We ran B2GP-PLYP-D3(BJ)//ωB97X-D3(BJ) on the gas-phase dissociative electron attachment e⁻ + SnHMe2 → SnMe2 + H⁻ (remark: not checked against measurements) and found that its thermodynamic threshold (T = 0 K) is 1.33 eV.

We ran rev-vdW-DF2//PBE0-D3(BJ) on the gas-phase reaction Al(iPr-amd)Cl2 → AlCl2 + iPr-amd (iPr-amd: N,N'-diisopropylacetamidinate) (remark: not checked against measurements) and found that its molar reaction enthalpy at 298 K is 487.9 kJ/mol.

We ran rev-vdW-DF2 on MgCp2 adsorbed on bare Cu(111) (coverage 1.14 per nm², reacted: split into MgC5H5 (on Cu) and C5H5 (on Cu), 5 Mg-C bonds opened) (remark: the same calculation in r2SCAN+rVV10 missed its lab check; other products may be lower) and found that its E_ads for reactive adsorption from the gas phase (negative if exothermic) is -1.48 eV.

We ran r²SCAN on Ti on Si's site in a stack of amorphous SiO2 between Mo(110) electrodes with 1.8 more O per nm² (2.5 Å from the electrode's outer plane at interface 1, at a site bonded to 4 O, 8.9×10¹³ per cm²) (remark: one site in one model; includes another atom's leaving its site; includes a wider rearrangement of the stack; not checked against measurements) and found that its formation energy at the electrode's Fermi level (against hcp Ti and Si) is -1.78 eV.